| Formula | Case | Functional | Remark | Result |
|---|---|---|---|---|
| zinc-blende ZnS(110), with one H2S for each top Zn, a third of them split into SH and H | band of the Zn-S stretch of SH bonded to Hf and Zn (mixed with the antisymmetric Hf-Cl stretch of Cl bonded to Hf; 2 modes per cell) at the reacting site after the step S-H* + HfCl4 → S-HfCl3* + HCl, 1.2 nm² cell | GGA-PBEsol | the product may have lower forms | average bond length for the stretching mode 2.308 Å |
| clean alpha-Al2O3 (0001) | band of the rock of CH3 bonded to Si (the lower in wavenumber of 2 such; one mode per cell) at the reacting site after the step SiMe2(NMe2)2 → SiMe2(NMe2)* + NMe2*, 1.4 nm² cell | r²SCAN+rVV10 | not checked against measurements; other bonds also changed, which the equation doesn't show; the product may have lower forms | infrared intensity I_⊥ (per cell, field perpendicular to the surface plane) 0.5 km/mol |